DFT (r2SCAN) predicts that As substituting for Si at the Σ5 (310)[001] symmetric tilt grain boundary in diamond-cubic Si (substituting for Si 3.6 Å from the boundary plane, charge +1, one solute atom per 0.94 nm²) (remark: not checked against measurements; no finite-size charge correction) has a solute binding energy relative to a substitutional site in bulk Si, negative if bound of -0.01 eV.